DFT results

gaseous CHF=CH⁺ (singlet, rearranged, cation of: 2-fluorovinyl radical) was studied in ωB97X-D3(BJ), where its C–C distance equals 1.263 Å, its minimum C-H distance equals 1.095 Å and its minimum C-F distance equals 1.210 Å.
Within r²SCAN, the C_Ni–C_Ni pair (both C atoms off-center) in AlNi (Pm$\bar{3}$m, #221) (CsCl-type structure, 108-site supercell) (remark: the two sharing one site, which wasn't tried, may be lower) is found to have a C–C separation in the most stable configuration found of 1.39 Å.
Within ωB97X-D3(BJ), gaseous CHF2CH2⁺ (singlet, rearranged, cation of: 2,2-difluoroethyl radical) is found to have a C–C distance of 1.450 Å, a minimum C-H distance of 1.090 Å and a minimum C-F distance of 1.250 Å.
Within ωB97X-D3(BJ), the gas-phase reaction Al(CH3)3 + Si(OCH3)(OSiH3)3 → Al(OSi(OSiH3)3)(CH3)2 + C2H6 (second reactant: a molecular model of a methoxy group; surface modeled: silica) is found to have a length of the carbon–carbon bond formed in the second reaction product of 1.53 Å, an order of the new C–C bond in the second reaction product from Mayer analysis of 1.09 and a Hirshfeld atomic charge of carbon at the reaction centre in the second product of -0.12 e.
gaseous C2H (name: ethynyl radical) was studied in ωB97X-D3(BJ), where its C–C distance equals 1.200 Å, its r(C–H) equals 1.067 Å and its C-C-H angle equals 180 degrees.
gaseous [CH3][N]1[SiH]2[N]([CH3])[C]12[CH3] was studied in PBE0-D3(BJ), where its C-C distance equals 1.48 Å.
The C-C pair (interstitial C) in CuAl2 (I4/mcm) (θ phase structure, 96-site supercell) was studied in r²SCAN, where its C–C separation in the most stable configuration found equals 3.21 Å.